crystal  method  remark  E_TS − E_IS, with the adsorbed reactant as initial state [eV]  E_TS relative to the gas-phase reactant [eV]
reaction C6H6* → cyclo[CCHCHCHCHCH]* + H* on Si-terminated hexagonal MoSi2(10-11)  optB88-vdW//rev-vdW-DF2  the same calculation in rev-vdW-DF2 missed its lab check  1.15  0.55